Calculated properties

r2SCAN+rVV10 run on amorphous silicon oxycarbide with 9% C and no H (modelled as Si42C10O64), reaction Si-C + HCl → Si-Cl + H-C of one molecule with one Si-C bond, at one 1.89 Å bond picked as typical, with the attacked Si bonded to 2 O and 2 C, and the leaving C to 4 Si at angles of 84°, 103° and 112° to the bond, at the transition state (remark: the glass is a bond-switching model; other bonds change too) finished: distance from the attacked Si to the leaving C = 2.17 Å, distance from the attacked Si to the molecule's Cl = 2.40 Å, distance from the molecule's Cl to the transferred H = 1.72 Å, distance from the leaving C to the transferred H = 1.18 Å
r2SCAN+rVV10 run on amorphous organosilicate dielectric (SiCOH) with a CH2 bridge fraction of 0.25 (model composition Si32C16O48H32), reaction Si-C + HBr → Si-Br + H-C of one molecule with one Si-C bond, molecule in place ahead of cleavage of one typical 1.84 Å bond, between the attacked Si center with 3 O and 1 C ligands and a leaving C connected to 2 H and 2 Si at 110, 110 and 110 degrees to that bond (remark: the glass is a bond-switching model) finished: distance from the attacked Si to the leaving C = 1.84 Å, distance from the attacked Si to the molecule's Br = 5.98 Å, distance from the molecule's Br to the transferred H = 1.45 Å, distance from the leaving C to the transferred H = 4.92 Å